First-principles data

- amorphous InGaZnO4 (cooled at 3 K/ps), O atom (bonded to 1 In, 1 Ga and 2 Zn; 3.57 Å from the defect) at an O vacancy (charge 0; the missing O was bonded to 1 In, 1 Ga and 2 Zn; nearest metals Zn at 1.4 Å, Zn at 1.7 Å, In at 2.3 Å, Ga at 2.7 Å and Ga at 3.1 Å): LAK on r2SCAN geometries (remark: such values missed their lab check; a learned potential made the glass; includes a lasting rearrangement of the glass) C_Q (e²qQ/h) of ¹⁷O -3.86 MHz